First-principles data

orthorhombic dihydrogen sulfide [Fmm2] by HSE => calculated least direct gap 4.75 eV, density 0.89 g/cm³; vs measured: H2S (phase not stated): density = 1.217 g/cm³ (78 K)
orthorhombic Na6BiTeF [Cmcm] by r²SCAN => calculated least direct gap 1.21 eV
hexagonal ordered Cs0.5K0.5SnP [P63/mmc] by HSE => calculated least direct gap 0.99 eV
rhombohedral lithium aluminum hexafluoride [R-3c] by HSE => calculated least direct gap 9.58 eV
orthorhombic zinc platinocyanide [Immm], no spin by r²SCAN => calculated least direct gap 1.74 eV
gallium β-alumina (GaAl11O17) by HSE => calculated least direct gap 5.66 eV
orthorhombic K2CuBi [Cmcm] by HSE => calculated least direct gap 1.62 eV
NaZn4P3 [R-3m] by HSE => calculated least direct gap 1.52 eV